Simulation summary

| Formula | Case | Functional | Remark | 0 K thermochemical threshold energy [eV] |
|---|---|---|---|---|
| gas-phase DEA pathway of NbCl5(NH3) with NbCl5⁻ as the ionic fragment and NH3 as the neutral fragment | - | CCSD(T)//ωB97X-D3(BJ) | not checked against measurements | -2.12 |
| gas-phase ion-pair formation e⁻ + Mg(OH)(dmap) → Mg(OH)⁻ + dmap⁺ (rearranged) + e⁻ | dmap: 1-dimethylamino-2-propoxo | B2GP-PLYP-D3(BJ)//ωB97X-D3(BJ) | not checked against measurements | 8.11 |
| gas-phase dissociative electron attachment e⁻ + V(tBu)Cl3 → V(tBu)Cl2 + Cl⁻ | - | B2GP-PLYP-D3(BJ)//ωB97X-D3(BJ) | not checked against measurements; spin-contaminated | -0.21 |
| gas-phase dissociative ionization e⁻ + RhCp(vtms)(CO) → Rh(vtms)(CO)⁺ (rearranged) + Cp + 2 e⁻ | vtms: vinyltrimethylsilane | r²SCAN-D4//ωB97X-D3(BJ) | not checked against measurements | 9.87 |
| gas-phase DEA channel GeCl3(O2CH) + e⁻ → GeCl2(O2CH)⁻ (rearranged) + Cl | - | CCSD(T)//ωB97X-D3(BJ) | not checked against measurements | -0.09 |
| gas-phase ion-pair formation e⁻ + ZrF(NMe2) → ZrF⁻ + NMe2⁺ (rearranged) + e⁻ | - | B2GP-PLYP-D3(BJ)//ωB97X-D3(BJ) | not checked against measurements; a ground state's spin is unsure; spin-contaminated | 8.93 |
| gas-phase dissociative ionization e⁻ + SnCl3(OEt) → SnCl2(OEt)⁺ + Cl + 2 e⁻ | - | CCSD(T)//ωB97X-D3(BJ) | not checked against measurements | 11.79 |
| gas-phase dissociative ionization e⁻ + Ti(NMe2)3(SMe) → Ti(NMe2)3 + SMe⁺ (rearranged) + 2 e⁻ | - | B2GP-PLYP-D3(BJ)//ωB97X-D3(BJ) | not checked against measurements | 11.57 |
| gas-phase dissociative ionization e⁻ + ZnMe(NC4H8) → Zn(NC4H8) + CH3⁺ + 2 e⁻ | ligand: pyrrolidino | CCSD(T)//ωB97X-D3(BJ) | not checked against measurements | 13.11 |
| gas-phase dissociative electron capture by CuF(CF3COCHCOCF3) yielding CF3COCHCOCF3⁻ and neutral CuF | hfac: hexafluoroacetylacetonato | B2GP-PLYP-D3(BJ)//ωB97X-D3(BJ) | not checked against measurements | -1.26 |
| the gas-phase dissociative electron attachment e⁻ + LaCl3(thf) → LaCl2(thf) + Cl⁻ | thf: tetrahydrofuran | B2GP-PLYP-D3(BJ)//ωB97X-D3(BJ) | not checked against measurements | 2.14 |
| gas-phase ion-pair formation e⁻ + HfF(NMe2) → HfF⁻ + NMe2⁺ (rearranged) + e⁻ | - | r²SCAN-D4//ωB97X-D3(BJ) | not checked against measurements | 9.37 |
| gas-phase dissociative ionization e⁻ + TiCl4(py) → TiCl3(py) + Cl⁺ + 2 e⁻ | py: pyridine | r²SCAN-D4//ωB97X-D3(BJ) | not checked against measurements | 16.47 |
| gas-phase dissociative ionization e⁻ + FeCpMe(CO)2 → FeMe(CO)2⁺ + Cp + 2 e⁻ | - | r²SCAN-D4//ωB97X-D3(BJ) | not checked against measurements; a ground state's spin is unsure | 11.59 |
| the gas-phase dissociative electron attachment e⁻ + CoFCl(tmeda) → CoFCl⁻ + tmeda | tmeda: tetramethylethylenediamine | r²SCAN-D4//ωB97X-D3(BJ) | not checked against measurements | -0.07 |
| the gas-phase dissociative electron attachment e⁻ + Sb(OH)(OiPr)2 → Sb(OiPr)2 + OH⁻ | - | r²SCAN-D4//ωB97X-D3(BJ) | not checked against measurements | 2.13 |
| gas-phase ion-pair formation e⁻ + SiCl2(NEt2) → SiCl(NEt2)⁺ + Cl⁻ + e⁻ | - | CCSD(T)//ωB97X-D3(BJ) | not checked against measurements | 7.49 |
| gas-phase dissociative ionization e⁻ + Hf(NMe2)(OEt) → Hf(OEt) + NMe2⁺ (rearranged) + 2 e⁻ | - | CCSD(T)//ωB97X-D3(BJ) | not checked against measurements | 9.71 |
| the gas-phase dissociative electron attachment e⁻ + VCl3(OtBu) → VCl3 + OtBu⁻ | - | B2GP-PLYP-D3(BJ)//ωB97X-D3(BJ) | not checked against measurements | 2.03 |
| dissociative electron capture by gaseous GeCl3(NCO) to give GeCl2(NCO)⁻ and atomic chlorine | - | CCSD(T)//ωB97X-D3(BJ) | not checked against measurements | 0.00 |
| gas-phase dissociative ionization e⁻ + Ru(CO)2(tBu-dad) → Ru(CO)2⁺ + tBu-dad + 2 e⁻ | tBu-dad: 1,4-di-tert-butyl-1,4-diazabutadiene | B2GP-PLYP-D3(BJ)//ωB97X-D3(BJ) | not checked against measurements; a ground state's spin is unsure | 10.58 |
| gas-phase dissociative ionization e⁻ + MoCl(NCMe)2 → MoCl(NCMe)⁺ + MeCN + 2 e⁻ | NCMe: acetonitrile | PBE0-D3(BJ)//ωB97X-D3(BJ) | not checked against measurements | 8.79 |
| the gas-phase dissociative ionization e⁻ + Fe(dmbd)(CO)3 → Fe(CO)3⁺ + dmbd + 2 e⁻ | dmbd: 2,3-dimethylbutadiene | r²SCAN-D4//ωB97X-D3(BJ) | not checked against measurements | 10.61 |
| gas-phase ion-pair formation e⁻ + Ge(NH2)(dmamp) → Ge(NH2)⁻ + dmamp⁺ (rearranged) + e⁻ | dmamp: 1-dimethylamino-2-methyl-2-propoxo | ωB97M-V//ωB97X-D3(BJ) | not checked against measurements | 8.62 |